DFT results

4H-stannic sulfide [P6_3mc, no. 186]
functional: LDA (VWN)
remark: doubtful: it includes the strain energy of another functional's geometry
ΔE (vs. Fd-3m phase): -6.00 meV per atom

beta-trisilicon tetranitride
functional: DFT (LDA)
remark: doubtful: it includes the strain energy of another functional's geometry
ΔE (vs. Fd-3m phase): -68.73 meV per atom

tritin tetranitride (Sn3N4) [I-43d, no. 220]
functional: PBE+D3(BJ)
ΔE (vs. Fd-3m phase): 154.6 meV per atom

MgAg2 [P63/mmc]
functional: EAM (force field)
ΔE (vs. Fd-3m phase): -7.74 meV per atom

TiS2 [P-3m1]
functional: DFT (LDA)
remark: doubtful: it includes the strain energy of another functional's geometry
ΔE (vs. Fd-3m phase): -24.79 meV per atom